At the PBEsol on HSE06 geometries level, a complex of substitutional calcium on the aluminum site and interstitial hydrogen (Ca_Al–H_i) in wurtzite AlN (No. 186) (charge -1, spin 1/2, about Cs symmetry, nucleus: Al with 4 N at 1.88 to 1.90 Å, 4.02 Å from the atom with the most spin) (remark: this charge is never the stable one) shows a quadrupole coupling eQVzz/h of ²⁷Al of 1.95 MHz and a net spin on the atom (in its Voronoi cell) of 0.010 electrons.